1. TaMn2Cr3 [Amm2]: PBEsol density of states N(E) averaged over approximately E_F ± 0.4 eV 1.102 states/eV per atom, ΔE_mix vs. Cmmm TaCr5 and Cmmm TaMn5 -37.93 meV/atom
2. InGa3AsSb3 [Cm]: PBEsol volume per atom 28.5 Å³/atom
3. YScPd4Sn2 [R-3m], (11-20) surface plane, 4.6-Å-thick slab: PBEsol (remark: doubtful) density of states N(E) averaged over approximately E_F ± 0.2 eV 0.535 states/eV per atom
4. CsCl-type RuSi, Sb_Ru, 1 of 16 replaced: r2SCAN lattice parameter a 2.951 Å, mean distance between the dopant and its 8 nearest neighbours 2.707 Å, relative change in volume per atom 3.597 %